Calculated properties

| Compound | Symmetry | System | Theory | Remark | Result |
|---|---|---|---|---|---|
| gaseous LaCp2(SH) | - | name: bis(cyclopentadienyl)(sulfanyl)lanthanum | binary-encounter-Bethe (BEB) theory on Hartree-Fock orbitals with an ωB97M-V threshold | not checked against measurements | total electron-impact ionization cross section at 10 eV 1.24 Å²; total electron-impact ionization cross section at 12 eV 3.66 Å²; total electron-impact ionization cross section at 15 eV 7.06 Å²; total electron-impact ionization cross section at 20 eV 13.4 Å²; total electron-impact ionization cross section at 30 eV 22.3 Å²; total electron-impact ionization cross section at 50 eV 29.5 Å² |
| N on O's site with added F near the interface of amorphous SiO2 on amorphous InGaZnO4 (model 2) | - | 1.5 Å from interface 1 on the amorphous InGaZnO4 side | DFT (r2SCAN) | one site in one model; not checked against measurements | E_b(F) at constant q = -1 (vs. free F atom, E_b > 0 means bound) 4.49 eV; energy gain on capture of a free F atom (positive if bound), Fermi level at the a-InGaZnO4 conduction band minimum 3.99 eV |
| amorphous Ga-Zn oxide (Ga:Zn = 1:5) | - | Zn atom (bonded to 4 O; 2.57 Å from the defect) at interstitial H (charge +1; as a hydroxyl; nearest metals Zn at 2.3 Å, Zn at 2.3 Å, Zn at 2.4 Å, Zn at 2.6 Å and Zn at 2.9 Å) | HSE06 on r2SCAN geometries | such values missed their lab check; a learned potential made the glass | zinc-67 quadrupolar coupling C_Q 13.3 MHz |
| β-Si3N4 (0001) surface without adsorbates | - | W atom (bonded to 4 N, and to 3 N of the surface) of intact adsorbed W(NtBu)2(NMe2)2, areal coverage of 0.67 per square nanometer | HSE06 ΔSCF on r2SCAN+rVV10 geometries | not checked against measurements; the surface is metastable, as it has a lower form; partly dissociated, with a bond stretched by over 18%; less sure, as electrons probably drifted into a level that the hole pulls down; less sure for a transition metal in a compound | core-level W 4f7/2 binding-energy shift (relative to W bonded to 4 N in gaseous W(NtBu)2(NMe2)2) 2.02 eV |
| polar orthorhombic ZrO2 (space group Pca2_1) with 6.25% of the cations replaced by La and 6.25% by Ta | - | lattice-matched to the polar phase's (001) plane under -2% biaxial strain, own minimum-energy orientation, cation disorder from a single Zr28La2Ta2O64 SQS | DFT (LDA) | not checked against measurements | minimum pseudocubic lattice parameter 4.951 Å; pseudocubic lattice parameter b_pc, with a_pc ≤ b_pc ≤ c_pc 5.125 Å; longest pseudocubic axis 5.254 Å |
| BF* dissociation to B* and F* on the Rh(100) surface | - | - | r2SCAN+rVV10//rev-vdW-DF2 | not checked against measurements | ΔE of reaction with adsorbates at infinite separation 0.78 eV |
| AlCl3(ads) → AlCl2(ads) + Cl(ads) on Al3Ti(110) (Al termination, Al precoverage 17.1 nm⁻²) | - | surface cell area 1.4 nm² | harmonic transition-state theory on optB88-vdW//rev-vdW-DF2 | the same calculation in rev-vdW-DF2 missed its lab check on clean surfaces' barriers; may be too fast, as any rise to the separated fragments isn't counted | log10 of the probability of reaction per surface impingement from the gas at 300 °C 0.0 |
| rutile SnO2 | P42/mnm | F on O's site next to In on Sn's site, charge +1, spin 1/2, about Cs symmetry | PBEsol on HSE06 geometries | - | net unpaired spin on all fluorine atoms combined 0.00 electrons; net unpaired spin on all indium atoms combined 0.00 electrons; net unpaired spin on all oxygen atoms combined 1.03 electrons; net unpaired spin on all tin atoms combined -0.03 electrons |
| a free-standing (100) film of 6 cation layers cut from polar orthorhombic (Pca21) ZrO2 | - | polar axis c, 1×2 cell, bare, doped with 2 Gd for Zr and 1 O vacancy per 51 Å² cell, dopants in the second cation layer | r2SCAN+rVV10 | not checked against measurements; the doped film is only metastable | mean change on doping in the bond vectors of cation layer 1, counted from the face near the dopants 0.42 Å; mean change on doping in the bond vectors of cation layer 2, counted from the face near the dopants 0.35 Å; mean change on doping in the bond vectors of cation layer 3, counted from the face near the dopants 0.13 Å; mean change on doping in the bond vectors of cation layer 4, counted from the face near the dopants 0.04 Å; mean change on doping in the bond vectors of cation layer 5, counted from the face near the dopants 0.02 Å; mean change on doping in the bond vectors of cation layer 6, counted from the face near the dopants 0.01 Å |
| theta-aluminum(III) oxide | - | N dopant on an O site (NO), O site in a shell of 3 Al, mean radius 1.83 Å, charge states +3 and +2 with net moments of 0 μB and 1 μB respectively | DD-r2SCAN | it has rearranged away from the named sites; the same atoms are lower as another defect; a lower electronic state was found; the carrier changes its orbital on the way; one vibration describes it poorly; such barriers missed their lab check, and real ones can be far lower | hole capture barrier E_b (classical, CCD, initial charge state q = +2) 0.32 eV |
| amorphous mixed oxide of indium, gallium and zinc in the atomic proportions 1:3:6 | - | Ga atom (with a share of the trapped electrons; neighbours O at 1.87, 1.87 and 1.94 Å; nearest metal Zn at 2.53 Å; 1.7 Å from the defect) at an O vacancy holding one H (charge -1; as H on metal; the missing O was bonded to 1 Ga and 3 Zn; nearest metals Zn at 1.5 Å, Ga at 1.7 Å, Zn at 2.0 Å, Zn at 2.3 Å and Ga at 3.5 Å) | LAK on r2SCAN geometries | such values missed their lab check; a learned potential made the glass; metals trap two of the electrons, and in HSE06 such forms are almost never as stable as charge +1 | NQCC C_Q for Ga-71 15.6 MHz; EFG asymmetry parameter η 0.42 |
| amorphous In-Zn oxide (In:Zn = 1:3) | - | O atom (bonded to 4 Zn; 3.39 Å from the defect) at an O vacancy holding one H (charge -1; as H on metal; the missing O was bonded to 2 In and 2 Zn; nearest metals Zn at 2.1 Å, In at 2.2 Å, In at 2.3 Å, Zn at 2.8 Å and Zn at 3.0 Å) | DFT (r2SCAN) | such values missed their lab check; a learned potential made the glass; it may ionize in a larger cell; metals trap two of the electrons, and in HSE06 such forms are almost never as stable as charge +1 | ¹⁷O C_Q 2.45 MHz; EFG asymmetry parameter η 0.73 |
| amorphous mixed oxide of indium, gallium and zinc in the atomic proportions 2:1:3 | - | In atom (bonded to 5 O; to 4 O without the defect; 3.38 Å from the defect) at an O vacancy holding two H (charge 0; as two H on metals; the missing O was bonded to 3 In and 1 Zn; nearest metals In at 2.0 Å, In at 2.1 Å, Zn at 2.5 Å, In at 2.6 Å and Zn at 3.2 Å) | LAK on r2SCAN geometries | such values missed their lab check, which had only other elements; a learned potential made the glass | ¹¹⁵In NMR quadrupolar coupling parameter C_Q -198 MHz |
| gaseous AlCl2(iPr-amd) | - | name: dichloro(N,N'-diisopropylacetamidinato)aluminium | G0W0@ωB97X-D3(BJ)//ωB97X-D3(BJ) | not checked against measurements | E_B of occupied level 2 (numbered from the HOMO, degenerate levels grouped) 10.8 eV; E_B of occupied level 3 (numbered from the HOMO, degenerate levels grouped) 11.1 eV; E_B of occupied level 4 (numbered from the HOMO, degenerate levels grouped) 11.2 eV; E_B of occupied level 5 (numbered from the HOMO, degenerate levels grouped) 11.9 eV; E_B of occupied level 6 (numbered from the HOMO, degenerate levels grouped) 12.1 eV; E_B of occupied level 7 (numbered from the HOMO, degenerate levels grouped) 12.5 eV |
| Ta2C | P-3m1 | Au on Ta's site, rich limits set by the pure elements or spontaneous vacancies, ignoring other compounds | optB86b-vdW on r2SCAN geometries | not checked against measurements | Au impurity formation energy in the Ta-rich limit, referenced to bulk Au 3.38 eV; Au impurity formation energy in the C-rich limit, referenced to bulk Au 2.39 eV |
| transition state for the gas-phase protolysis reaction Al(CH3)(OH)Cl + H2O → Al(OH)2Cl + CH4 | - | on the singlet potential energy surface | ωB97X-D3(BJ) | - | length of the forming H–C bond 1.47 Å; Mayer bond order of the forming H-C bond 0.38 |
| amorphous GaZnO_x (Ga/Zn = 1/1) | - | O atom (bonded to 2 Ga and 1 Zn; 3.37 Å from the defect) at an O vacancy holding two H (charge 0; as two H on metals; the missing O was bonded to 2 Ga and 1 Zn; nearest metals Ga at 1.8 Å, Zn at 2.0 Å, Zn at 3.0 Å, Zn at 3.1 Å and Ga at 3.2 Å) | DFT (r2SCAN) | such values missed their lab check; a learned potential made the glass; includes a lasting rearrangement of the glass; the sign means little, as η is near 1 | ¹⁷O C_Q 3.96 MHz; EFG asymmetry parameter η 0.94 |
| zincblende Si0.5Ge0.5 | #216 | Cr dopant on a Si site (CrSi), an ordered alloy, charge 0, spin 1, about Td symmetry, nucleus: Si with 4 Ge at 2.40 Å, 7.86 Å from the atom with the most spin, mean of 12 alike | hybrid DFT (HSE06) | may be spin-contaminated; the isotropic part lacks core polarization | smallest-magnitude principal value of the ²⁹Si hyperfine tensor 1.51 MHz; ²⁹Si principal hyperfine coupling constant (intermediate in magnitude) 1.54 MHz; ²⁹Si principal hyperfine coupling constant of largest magnitude 3.59 MHz |
| reaction AlHCl* → AlCl* + H* on Al-terminated D023-ZrAl3(110) | - | - | r2SCAN+rVV10//rev-vdW-DF2 | this method puts whole depositions too far uphill | ΔE of reaction with adsorbates at infinite separation 0.05 eV |
| tungstia | #14 | Ca dopant on a W site (CaW), under the most favourable growth conditions for the dopant, Δμ_Ca = -6.87 eV and Δμ_W = -5.96 eV relative to the elemental phases | r2SCAN with HSE06 band edges | not checked against measurements | defect formation energy at the valence band maximum (q = -2) 9.89 eV; formation energy with the Fermi level at midgap 6.78 eV |
| ordered Ga0.125Al0.875N | #8 | P dopant on a Ga site (PGa), atomically ordered alloy | hybrid DFT (HSE06) | the host's gap may be too narrow | (0/2-) thermodynamic transition level above the valence band edge 4.67 eV; (0/2-) thermodynamic transition level below the conduction band edge 0.56 eV |
| Zn2SnO4 (P4122) with 12.5% of the Sn sites occupied by Hf (1.5×10²¹ cm⁻³) | - | periodic neutral impurities, r2SCAN lattice of the undoped host, spin-orbit coupling neglected | HSE06 on r2SCAN geometries | not checked against measurements | number of free charge carriers in the host bands per impurity atom 0.00; theoretical host E_g without dopants 3.226 eV; theoretical eigenvalue gap between occupied and empty bands of the doped system on the k-mesh used 3.358 eV |
| GeH4 adsorbed on GaN(0001), with OH on three in four of the top Ga atoms and H2O on the rest | - | coverage 0.95 per nm², intact | r2SCAN+rVV10 | the slab has an unscreened polarization field; the surface is metastable, as it has a lower form | deformation energy of the surface 0.00 eV; distortion energy of the adsorbate, E_dist,ads 0.00 eV; interaction energy of the deformed adsorbate and surface -0.22 eV; nonlocal dispersion contribution to the adsorption energy -0.13 eV; change in zero-point energy upon adsorption 0.03 eV; highest harmonic wavenumber of the adsorbate 2176 1/cm |
| polar o-Hf0.75Zr0.25O2 with 3.12% of the cations replaced by Ge | - | fully relaxed (zero stress), one Hf23Zr8GeO64 SQS realization, single ferroelectric domain, Voigt axes 1 ∥ long lattice vector and 3 ∥ P counted from fluorite | DFT (LDA) | not checked against measurements | elastic stiffness constant C11 395 GPa; elastic stiffness constant C22 404 GPa; elastic stiffness constant C33 396 GPa; elastic stiffness constant C23 138 GPa; elastic stiffness constant C13 125 GPa; elastic stiffness constant C12 158 GPa |